Calculations on rhombohedral barium titanate (uniaxial strain ∥ [0001]: +3%) with DFT-PBEsol yield a theoretical VBM–CBM gap of 2.5 eV. In the lab, unstrained BaTiO3 (phase not stated) shows a band gap of 3.41 eV (polycrystal, thermal gap extrapolated to 0 K from high-temperature redox enthalpies, high-temperature equilibrium conductivity).
Calculations on an atomically thin sheet of HfZrS4 (biaxially strained in plane by -1.5%) with PBE0@PBE yield a theoretical VBM–CBM gap of 2.7 eV.
With DFT-PBEsol, we obtain for BiGaO3 (R3c, rhombohedral) a theoretical VBM–CBM gap of 3.0 eV.
Calculations on GaAl4As5 (Cm, monoclinic) (uniaxial strain ∥ [001]: -3%) with optB88-vdW yield a theoretical VBM–CBM gap of 1.4 eV.
With DFT-PBEsol, we obtain for Au2VCS (P-6m2) a theoretical VBM–CBM gap of 0.0 eV.
Calculations on tetragonal PbTiO3 (P4mm) (-3% uniaxial strain along [100]) with hybrid DFT (HSE06) yield a theoretical VBM–CBM gap of 3.2 eV.
With HSE06@PBE, we obtain for MoSeTe (P-6m2, hexagonal) (biaxially strained by -1.5% in the (0001) plane) a theoretical VBM–CBM gap of 0.9 eV.
Calculations on GaAlN2 (P4/mmm) (-3% uniaxial strain along [001], other dimensions held) with GW (G₀W₀@PBE) yield a theoretical VBM–CBM gap of 2.0 eV.
With HSE06@PBE, we obtain for a sheet of Sn2Ge2Se5S3 (+1.2% biaxial strain in its plane) a theoretical VBM–CBM gap of 1.1 eV.
Calculations on LaYAl2O6 (I-42m, tetragonal) (-3.6% strain along the [100] axis, no transverse cell relaxation) with DFT-PBE yield a theoretical VBM–CBM gap of 3.5 eV.
With DFT (LDA), we obtain for Sr2InSbN4 (C2/m, monoclinic) (biaxially strained by +1.5% in the (001) plane) a theoretical VBM–CBM gap of 0.4 eV.
With mBJ, we obtain for RbLiF2 (C2/c, monoclinic) a theoretical VBM–CBM gap of 10.0 eV.
Calculations on AgLiSe (P4/mmm, tetragonal) (in the unit cell of InLiSe) with DFT-PBEsol yield a theoretical VBM–CBM gap of 0.0 eV.
Calculations on InGaS2 (P-3m1, trigonal) (in the unit cell of InGaSe2) with HSE06@PBE yield a theoretical VBM–CBM gap of 1.2 eV.
Calculations on Rb5PBr2 (P4/mmm, tetragonal) with PBE0 yield a theoretical VBM–CBM gap of 1.6 eV.
Calculations on tin dioxide (P63mc, hexagonal) (biaxially strained by +4.5% in the (0001) plane) with PBE0@PBE yield a theoretical VBM–CBM gap of 2.6 eV. When SnO2 (P42/mnm) is measured, the band gap is 3.5 eV (n-type electrode).